Simulation summary

ferroelectric orthorhombic hafnium(IV) oxide, Ta–Mg defect pair (Ta$_\text{Hf}$–Mg$_\text{Hf}$), charge -2, spin 1/2, about C1 symmetry, nucleus: O with 2 Hf at 2.04 to 2.11 Å and 1 Ta at 2.13 Å, 2.13 Å from the atom with the most spin by r²SCAN on HSE06 geometries (remark: the electron may be partly the host's own; in a test radical the isotropic part was over 25% off the all-electron value) -> ¹⁷O isotropic hyperfine coupling constant -7.10 MHz, uniaxial hyperfine constant b of the oxygen-17 nucleus (A∥ = a + 2b) -3.41 MHz